Pb2CdSnTe4 (space group P4mm), Cl substituting for Te (next to 1 Cd, 1 Pb and 4 Sn), 1 in 16 by HSE06 -> density of states within about 0.4 eV of the Fermi level 0.116 states/eV per atom
YPt2Zn (space group P4/mmm, no. 123), Pt_Zn^0 center, 32-site supercell by HSE06 -> density of states within about 0.4 eV of the Fermi level 0.196 states/eV per atom
Mn5Si3-type Zr5Si3, Bi_Zr center (8-fold site), site fraction 1/20 by r2SCAN -> density of states within about 0.4 eV of the Fermi level 0.528 states/eV per atom
Mg4Sn3 (space group Immm, no. 71), Sn_Mg^0 center (next to 7 Mg and 5 Sn), 35-site supercell by r2SCAN -> density of states within about 0.4 eV of the Fermi level 0.389 states/eV per atom
Ti3SiGe2 (space group P63/mmc, no. 194) by PBEsol -> density of states within about 0.4 eV of the Fermi level 0.408 states/eV per atom
PdIn (space group Pm-3m, no. 221), Fe_Pd center, Fe doping level: 12.5% by HSE06 -> density of states within about 0.4 eV of the Fermi level 0.291 states/eV per atom, spin polarisation near the Fermi level -6.55 %, largest spin moment on one atom 2.922 μB
Ca3Al4Sn2 (space group P31m, no. 157), Ca_Sn^0 center, 54-site supercell by PBEsol -> density of states within about 0.4 eV of the Fermi level 0.371 states/eV per atom
Ca2PdIn8 (space group P4/mmm, no. 123), Ti_Ca center, Ti doping level: 25% by HSE06 -> density of states within about 0.4 eV of the Fermi level 0.351 states/eV per atom